compound	symmetry	system	method	result
tetragonal Cr₂Tl	I4/mmm, tetragonal	+1% uniaxial deformation along [001]	DFT-PBEsol	a-axis length 3.022 angstrom; lattice constant c 9.635 angstrom; theoretical density 11.64 g cm⁻³; nearest-neighbor distance averaged over all atoms 2.536 angstrom; minimum distance from Tl to its nearest neighbors 2.850 angstrom; longest Tl–X distance (X = first-shell neighbor) 3.022 angstrom
CuGaW2O8	P2	+1.5% biaxial strain in the (010) plane	DFT-PBE	a-axis length 4.738 angstrom; cell parameter along the b axis 5.645 angstrom; lattice constant c 5.067 angstrom; theoretical density 7.707 g cm⁻³; nearest-neighbor distance averaged over all atoms 1.910 angstrom; minimum distance from Ga to its nearest neighbors 2.002 angstrom
monoclinic GaAl₂BP₄	Pm, monoclinic	-1% isotropic strain within the (001) plane	DFT-PBE	a-axis length 7.404 angstrom; cell parameter along the b axis 3.667 angstrom; lattice constant c 10.70 angstrom; theoretical density 2.955 g cm⁻³; nearest-neighbor distance averaged over all atoms 2.192 angstrom; minimum distance from P to its nearest neighbors 1.997 angstrom
orthorhombic TiVSi₄	Amm2, orthorhombic	+1.2% isotropic strain within the (010) plane	DFT-PBEsol	a-axis length 3.595 angstrom; cell parameter along the b axis 3.423 angstrom; lattice constant c 13.17 angstrom; theoretical density 4.327 g cm⁻³; nearest-neighbor distance averaged over all atoms 2.476 angstrom; minimum distance from Si to its nearest neighbors 2.398 angstrom
monoclinic ordered NbWAs₁.₅P₂.₅	Cm, monoclinic	-	DFT-r2SCAN	a-axis length 8.873 angstrom; cell parameter along the b axis 3.279 angstrom; lattice constant c 13.46 angstrom; theoretical density 7.960 g cm⁻³; nearest-neighbor distance averaged over all atoms 2.478 angstrom; lattice angle β of the conventional cell 96.20 °
Pb2BiTaO6	Amm2	-	DFT-PBE	a-axis length 8.110 angstrom; cell parameter along the b axis 6.394 angstrom; lattice constant c 6.906 angstrom; theoretical density 8.350 g cm⁻³; nearest-neighbor distance averaged over all atoms 2.079 angstrom
rhombohedral PbSnSTe	R3m, rhombohedral	+2.4% isotropic strain within the (0001) plane	DFT-PBEsol	a-axis length 4.414 angstrom; lattice constant c 20.47 angstrom; theoretical density 7.005 g cm⁻³; nearest-neighbor distance averaged over all atoms 3.000 angstrom; minimum distance from Pb to its nearest neighbors 2.988 angstrom; longest Pb–X distance (X = first-shell neighbor) 3.220 angstrom
orthorhombic ordered Sc₀.₄In₀.₂Al₀.₄N	Immm, orthorhombic	+1.5% uniaxial deformation along [100]	DFT-r2SCAN	a-axis length 3.140 angstrom; cell parameter along the b axis 4.412 angstrom; lattice constant c 15.40 angstrom; theoretical density 5.116 g cm⁻³; nearest-neighbor distance averaged over all atoms 2.135 angstrom; minimum distance from Sc to its nearest neighbors 2.144 angstrom